Simulation summary

transition-state theory with Eckart tunneling on ωB97M-V//ωB97X-D3(BJ) run on gas-phase abstraction Sc(N(CH3)2)3 + H → Sc(CH3NCH2)(N(CH3)2)2 + H2 (remark: not checked against measurements; in ωB97M-V at 300 °C it's limited by collisions, so only an upper bound; overstated, as the saddle lies below the reactants) finished: log10 of the reaction probability per collision (100 °C, high-pressure limit) = 0.0, log10 of the reaction probability per collision (200 °C, high-pressure limit) = -0.1, log10 of the reaction probability per collision (300 °C, high-pressure limit) = -0.2, log10 of the reaction probability per collision (400 °C, high-pressure limit) = -0.4
DD-PBE0 on r2SCAN geometries run on excess Ni atom in non-crystalline HfSiO4, averaged over cells with only the lowest-energy site of each counted (remark: not checked against measurements; a learned potential made the glass; this method may prefer other sites) finished: transition level above valence band (+1/-1) = 5.61 eV
HSE run on rock salt MgO, vanadium incorporated on the magnesium sublattice, charge +2, spin 1/2, about D4h symmetry, nucleus: Mg with 6 O at 2.06 to 2.13 Å, 3.01 Å from the atom with the most spin, mean of 4 alike (remark: the isotropic part lacks core polarization) finished: principal ²⁵Mg hyperfine value (smallest in size) = -1.21 MHz, principal ²⁵Mg hyperfine value (middle in size) = -1.22 MHz, principal ²⁵Mg hyperfine value (largest in size) = -1.87 MHz
B2GP-PLYP-D3(BJ)//ωB97X-D3(BJ) run on gas-phase dissociative ionization e⁻ + Cr(CO)4(SMe2) → Cr(CO)4 + Me2S⁺ + 2 e⁻ (remark: not checked against measurements) finished: thermochemical threshold energy at 0 K = 10.35 eV
ωB97M-V//r2SCAN+rVV10 run on Ru(EtCp)2 adsorbed on bare GaN(10-10), molecular adsorbate, areal density 0.55 nm⁻² (remark: not checked against measurements; partly dissociated, with a bond stretched by over 18%) finished: adsorption energy (negative if bound) = -1.97 eV
LAK on r2SCAN geometries run on Ga-Zn-O in the amorphous phase (Ga:Zn at. ratio 1:1), Ga atom (bonded to 5 O; to 4 O without the defect; 3.22 Å from the defect) at interstitial H (charge -1; as a hydroxyl; nearest metals Ga at 2.4 Å, Ga at 2.6 Å, Zn at 2.7 Å, Ga at 2.8 Å and Ga at 2.8 Å) (remark: such values missed their lab check; a learned potential made the glass; metals trap two of the electrons; the sign means little, as η is near 1) finished: quadrupole coupling C_Q of ⁷¹Ga = 17.4 MHz
PBEsol on HSE06 geometries run on diamond (C), S_{C}-S_{C} associate, charge -1, spin 1/2, about Cs symmetry, nucleus: S with 5 C at 1.79 to 1.92 Å and 1 S at 2.35 Å, part of the defect, 2.35 Å from the atom with the most spin (remark: the isotropic part lacks core polarization) finished: isotropic ³³S hyperfine coupling a = 95.2 MHz, axial ³³S hyperfine coupling b (A∥ = a + 2b) = 2.73 MHz
ωB97X-D3(BJ) run on gaseous BMe2(NC4H8)⁺, doublet, cation of: dimethyl(pyrrolidino)borane finished: zero-point energy = 5.351 eV
PBEsol on r2SCAN geometries run on initially bare TiN(100), then modified (added Cl: 2.8 per nm²), recoil ejection of TiCl from the surface, kick along the outward normal to the group TiCl as a whole, which has 5 Ti-N bonds to the surface and whose Ti lies 2.31 Å below the highest atom, 0.71 nm² cell at 0 K (remark: not checked against measurements) finished: frozen-atom removal energy (to take neutral TiCl far away with every atom frozen) = 9.25 eV
r²SCAN run on MoN in Pnma, No. 62, one B atom captured by the N monovacancy, 6 Mo around B, vacancy creation plus B insertion, α-boron and elemental N reservoirs (remark: not checked against measurements; the defect's cell may have distorted, which slightly raises its energy) finished: solution energy (without zero-point energy) = 1.19 eV
LAK on r2SCAN geometries run on amorphous In-Ga-Zn oxide (In:Ga:Zn = 1:4:1), Zn atom (bonded to 4 O; to 5 O without the defect; 2.07 Å from the defect) at an O vacancy holding two H (charge 0; as two H on metals; the missing O was bonded to 1 In, 1 Ga and 1 Zn; nearest metals Ga at 1.7 Å, Zn at 2.1 Å, In at 2.3 Å, Ga at 3.3 Å and Ga at 3.7 Å) (remark: such values missed their lab check; a learned potential made the glass; the sign means little, as η is near 1) finished: quadrupole coupling C_Q of ⁶⁷Zn = -8.0 MHz
ωB97M-V//ωB97X-D3(BJ) run on gas-phase dissociation MoCl4(thf)2⁺ → MoCl3(thf)2⁺ + Cl, thf: tetrahydrofuran (remark: not checked against measurements; far from the other functionals) finished: dissociation energy at 0 K = 1.58 eV